Within rev-vdW-DF2//r²SCAN+rVV10, GaCl3 on the (101) face of low-cristobalite SiO2 bearing 4.9 single silanol groups per nm² (non-dissociative adsorption, θ = 0.61 nm⁻²) (remark: the same calculation in r2SCAN+rVV10 missed its lab check; counts from the monomer, though the vapour can be largely dimers) is found to have an adsorption energy E_ads (negative = exothermic) of -1.09 eV.